First-principles data

At the r2SCAN + SOC level, tetragonal Ru3FeLa4As4O4 (#111) shows a magnetocrystalline anisotropy constant of -0.32 MJ/m³ and a magnetic anisotropy ΔE of -0.57 meV per magnetic atom.

According to r2SCAN + SOC, L10 PtV has a magnetocrystalline anisotropy constant of -1.79 MJ/m³ and a magnetic anisotropy ΔE of -0.32 meV per magnetic atom.